First-principles data

C10H13BrO4S (space group P-1) was studied in r2SCAN+rVV10, where its mean C Bader volume equals 8.2 Å3, its mean H Bader volume equals 6.2 Å3, its mean O Bader volume equals 17.3 Å3, its mean S Bader volume equals 6.9 Å3 and its mean Br Bader volume equals 34.6 Å3.